According to B2GP-PLYP-D3(BJ)//ωB97X-D3(BJ), gaseous SiF4(PMe3) (name: tetrafluoro(trimethylphosphine)silicon) (remark: not checked against measurements) has a vertical ionization energy of 9.96 eV and an adiabatic ionization energy (the cation is in loosely held pieces) of 7.73 eV. At the PBEsol level, o-ZrO2 (Pca2₁, polar) ((001) film, -2% biaxial strain, homogeneous switching with exchange of the polar and spacer layers) (remark: the same calculation in r2SCAN+rVV10 missed its lab check; real films switch at far lower fields) shows an intrinsic coercive field from the path's steepest slope (forward) of 11.8 MV/cm and an intrinsic coercive field from the path's steepest slope (backward) of 11.8 MV/cm. At the ωB97X-D3(BJ) level, gaseous MoO2Br⁺ (singlet, cation of: bromodioxomolybdenum) shows a Hirshfeld charge on the Mo atom of 1.24 e, a Hirshfeld charge on each O atom of -0.17 e and a Hirshfeld charge on the Br atom of 0.10 e. According to transition-state theory on r2SCAN+rVV10, one NH3 molecule in hydrogenated a-SiCN containing 21 atom % H (Si46N32C26H28 supercell) (one simulation cell's bottleneck, Si9C4N5 ring, centered 1.39 Å from the closest atom of the pristine glass, closest contact H···H = 1.69 Å) (remark: not checked against measurements; the glass is a bond-switching model; may hold only below about 10^0 Pa; for the intact gas, which may also react with the glass; uncertain by an order of magnitude or more; a real film may be far more permeable) has a log10 of the permeability in mol/(m s Pa) (that cell's, dilute gas, 25 °C) of -49.5. At the PBE0-D3(BJ) on r2SCAN+rVV10 geometries level, the reaction Si-N + H2O → Si-OH + H-N of one molecule with one Si-N bond in a-SiBCN containing 8 at.% H (Si28B24N54C8H10 cell) (one site chosen for a low TS energy: bond length 1.86 Å, Si under attack bound to 3 N and 1 C, departing N bound to 3 Si at 107° and 119° from the bond) (remark: not checked against measurements; the glass is a bond-switching model; this glass's gap and easiest reactions may be those of defects) shows an energy of the molecule beside the bond before it reacts (relative to the free gas and the empty glass) of -0.82 eV. At the scalar-relativistic r2SCAN level, a neutral Cr atom interacting with a neutral Cs atom in vacuum (lowest electronic state found, unrestricted calculation) shows an expectation value of S² (2.2 Å apart) of 8.90, an expectation value of S² (2.4 Å apart) of 8.91, an expectation value of S² (2.6 Å apart) of 8.89, an expectation value of S² (2.8 Å apart) of 8.89 and an expectation value of S² (3 Å apart) of 8.90. At the r2SCAN on HSE06 geometries level, substitutional F in cubic diamond (C) (charge -2, spin 1/2, about Cs symmetry, nucleus: F with 1 C at 1.31 Å, part of the defect, 1.97 Å from the atom with the most spin) (remark: in a test radical the isotropic part was over 25% off the all-electron value) shows an isotropic ¹⁹F hyperfine coupling a of 195 MHz and an axial ¹⁹F hyperfine coupling b (A∥ = a + 2b) of 104 MHz. According to HISS, substitutional N on the O site in amorphous In-Ga-O (In:Ga = 1:2) (in place of an O atom that had two Ga neighbors at 1.84 and 1.88 Å and one In neighbor at 2.17 Å) (remark: a learned potential made the glass; not checked against measurements, and a related check on crystals missed; a single hole may be bound too weakly; one site in one model) has a transition level below conduction band (0/-1) of 1.15 eV and a transition level above valence band (0/-1) of 2.57 eV. At the scalar-relativistic r2SCAN level, a neutral Ag atom interacting with a neutral Sb atom in vacuum (lowest electronic state found, head-on collision, vs. center-of-mass energy) (remark: not checked against measurements) shows a distance of closest approach (at 1000 eV) of 0.720 Å and a distance of closest approach (at 3000 eV) of 0.521 Å. At the r²SCAN level, an O atom (bonded to 1 In, 1 Ga and 1 Zn; 2.00 Å from the defect) at interstitial H (charge -1; as a hydroxyl; nearest metals Ga at 2.4 Å, Zn at 2.7 Å, Ga at 2.8 Å, Zn at 2.8 Å and Zn at 3.0 Å) in amorphous oxide with a metal composition of In:Ga:Zn = 3:1:1 (remark: such values missed their lab check; a learned potential made the glass; it may ionize in a larger cell; metals trap two of the electrons, and in HSE06 such forms are almost never as stable as charge +1; includes a lasting rearrangement of the glass) shows a quadrupole coupling C_Q of ¹⁷O of 3.91 MHz and a field-gradient asymmetry η of 0.67. According to DD-PBE0 on HSE06 geometries, a Cu substitutional on Si in alpha-quartz SiO2 (charge -1, spin 1, about C2 symmetry, nucleus: Si with 4 O at 1.59 to 1.63 Å, 3.11 Å from the atom with the most spin, mean of 2 alike) (remark: the isotropic part lacks core polarization) has an isotropic ²⁹Si hyperfine coupling a of -1.55 MHz and an axial ²⁹Si hyperfine coupling b (A∥ = a + 2b) of -1.19 MHz. According to r2SCAN+rVV10, a 6-atom rhodium nucleus on the clean MgO(100) surface (most stable isomer lying flat on the surface) has a shortest Rh-Rh distance within the cluster of 2.43 Å, a shortest distance to a surface O atom of 2.16 Å, a net Bader charge on the cluster of -0.81 e, a net Hirshfeld spin moment on the cluster of 4.0 μB and an adhesion energy against the free cluster frozen in this shape (positive if bound) of 4.81 eV.